Simulation summary

fluorinated MgO(111), with 13.1 bridging F per nm², recoil ejection of MgF3 from the surface, Mg at z_top − 0.96 Å (z_top = highest atom), MgF₃ kicked as one unit along the outward normal with its shared ligands, bonded to the surface via 3 Mg-O and 6 F-Mg, A = 0.91 nm², T = 0 K, 19.11 eV recoil, single trajectory
functional: r²SCAN molecular dynamics
pull-back force on MgF₃ at 8.02 fs: 7.12 eV/Å
pull-back force on MgF₃ at 16.02 fs: 6.88 eV/Å
pull-back force on MgF₃ at 25.92 fs: 4.38 eV/Å
pull-back force on MgF₃ at 36.05 fs: 2.96 eV/Å
pull-back force on MgF₃ at 47.77 fs: 2.53 eV/Å
pull-back force on MgF₃ at 61.13 fs: 2.14 eV/Å